Calculated properties

r²SCAN ΔSCF on r²SCAN+rVV10 geometries run on Ru(0001) with one hcp-bound O atom per four top-layer Ru atoms (2×2 periodicity), surface Ru atom (bonded to H and 9 Ru; 1.2 Å below the adsorbate-free surface's top heavy atom) beside intact adsorbed AlH3(NMe3), surface coverage 0.99 nm⁻² (remark: its lab check passed, but had no case like this; at best metastable, as a reacted form is lower) finished: binding energy E_b of the ruthenium 3d5/2 level with respect to the Fermi energy after calibration to one experimental line = 279.65 eV, Ru 3d5/2 binding energy shift relative to the substrate peak = -0.34 eV, initial-state contribution to the substrate-referenced ruthenium 3d5/2 binding-energy shift = -0.37 eV, relaxation contribution to the Ru 3d5/2 chemical shift with respect to the substrate peak = 0.03 eV